Computed values

The point defect Na_Ba (site 1 of 2) in 6H-BaTiO₃ (1 in every 6 substituted) was studied in r2SCAN meta-GGA (remark: doubtful: the cell isn't fully relaxed), where its calculated widest gap near the Fermi level equals 1.772 eV and its calculated gap between filled and empty levels equals 0.083 eV. When BaTiO3 (P4mm) is measured, the band gap is 3.1 eV (undoped, approximate).

Within HSE06 hybrid DFT, Sr₂MgAu(110) (P4/mmm) (film thickness 10.8 Å) is found to have a work function of 2.58 eV.

Within HSE06 hybrid DFT, BaRh₃Zn₂ (P6/mmm) is found to have an elastic constant C33 of 207.2 GPa, an elastic constant C44 of 53.95 GPa, a Poisson's ratio (Hill average) of 0.302, a longitudinal speed of sound in a polycrystal of 4.536 km/s, a transverse speed of sound in a polycrystal of 2.414 km/s and an elastic Debye temperature of 305.5 K.

Within HSE06 hybrid DFT, the point defect Yᵢ⁰ in Y₈CGe₃Te₄ (R3̄m) (relative to the pure elements, supercell of 32 atoms) (remark: doubtful: it includes the strain energy of another functional's geometry) is found to have a defect formation energy of 2.40 eV.

The point defect Hg_Ag in Fr₃Ag₃Sb₂ (R3̄m) (1 in every 12 substituted) was studied in HSE06 hybrid DFT, where its calculated widest gap near the Fermi level equals 1.621 eV and its calculated gap between filled and empty levels equals 0.000 eV.

RuAl₂(010) (Fddd) (film thickness 12.0 Å) was studied in TASK, where its work function equals 4.70 eV.

Within PBEsol+SOC, Mn₃Ir(111) (Pm3̄m) (film thickness 8.2 Å) (remark: doubtful) is found to have a density of states within about 0.2 eV of the Fermi level of 1.206 states/eV per atom and a largest orbital moment on one atom, in size of 0.038 μB.

The (110) surface of Ag4SbSe4 (C2/m) (14.7 Å film) was studied in rMS-RPBEl (remark: doubtful: it includes the strain energy of another functional's geometry), where its surface energy equals 0.05 J/m2.

Sc₂Zn (I4/mmm) was studied in PET-OMat-S (machine-learned potential), where its elastic constant C44 equals 48.22 GPa, its Poisson's ratio (Hill average) equals 0.268, its longitudinal speed of sound in a polycrystal equals 5.088 km/s, its transverse speed of sound in a polycrystal equals 2.863 km/s and its elastic Debye temperature equals 343.4 K.

A (110) film of Zr3RuO (about 9 Å thick (on the ordered crystal's own axes)) was studied in GGA-PBEsol, where its lattice constant a equals 5.871 Å, its lattice constant b equals 8.848 Å, its mean distance to the nearest neighbour equals 2.288 Å and its height between the outermost atoms equals 8.257 Å.

Within r2SCAN meta-GGA, the point defect V_S⁰ (site 6 of 6) in CdHg₃Zn₂S₆ (P3m1) (relative to the pure elements, supercell of 36 atoms) is found to have a defect formation energy of 2.18 eV.

Within HSE06 hybrid DFT, the point defect Al_Sn in MgTl₂SnTe₄ (I4̄2m) (1 in every 4 substituted) is found to have a calculated widest gap near the Fermi level of 0.883 eV and a calculated gap between filled and empty levels of 0.000 eV.